First-principles data

crystal & symmetry & system & method & result & experimental value \\
\hline
Ga2Cu & Fm-3m & - & PBEsol & density 7.117 g/cm³; mean distance to the nearest neighbour 2.487 Å; lattice constant a 5.743 Å; mean distance from the Ga site to its 4 nearest neighbours 2.487 Å & - \\
Ti2CaBaO6 & Fm-3m & +1% isotropic strain within the (110) plane & PBEsol & density 5.058 g/cm³; mean distance to the nearest neighbour 2.120 Å; shortest distance from Ca to its first shell of neighbours 2.747 Å; longest distance from Ca to its first shell of neighbours 2.792 Å; strain normal to the (110) plane -0.632 % & - \\
nickel & Fm-3m & - & PBEsol & density 9.399 g/cm³; mean distance to the nearest neighbour 2.448 Å; lattice constant a 3.462 Å; mean distance from the Ni site to its 12 nearest neighbours 2.448 Å & density 8.9 g/cm³ (fcc, 298 K), a = 3.517 Å (fcc) \\
WHfLi2O6 & P4/m & - & PBEsol & density 6.836 g/cm³; mean distance to the nearest neighbour 2.014 Å; lattice constant a 5.397 Å; lattice constant c 3.938 Å; mean distance from the Hf site to its 6 nearest neighbours 2.049 Å & - \\
PtTe2 & P-3m1 & - & rev-vdW-DF2 & density 9.936 g/cm³; mean distance to the nearest neighbour 2.721 Å; lattice constant a 4.072 Å; lattice constant c 5.242 Å; mean distance from the Te site to its 3 nearest neighbours 2.721 Å & density 9.8 g/cm³ (CdI2 type, single crystal, slightly Pt-deficient, trace S, hydrostatic weighing), a = 4.01, c = 5.2 Å (CdI2 type (C6)) \\
GaInY6N8 & C2/m & - & LDA & density 6.542 g/cm³; mean distance to the nearest neighbour 2.335 Å; lattice constant a 21.50 Å; lattice constant b 3.372 Å; lattice constant c 5.836 Å; β of the conventional cell 95.13 ° & - \\
lutetium monotelluride & F-43m & - & PBEsol & density 6.919 g/cm³; mean distance to the nearest neighbour 2.868 Å; lattice constant a 6.623 Å; shortest distance from Lu to another atom 2.868 Å & - \\
Al3SbAs2 & P3m1 & - & PBE & density 3.802 g/cm³; mean distance to the nearest neighbour 2.515 Å; lattice constant a 4.170 Å; lattice constant c 10.23 Å; mean distance from the Al site to its 4 nearest neighbours 2.556 Å & - \\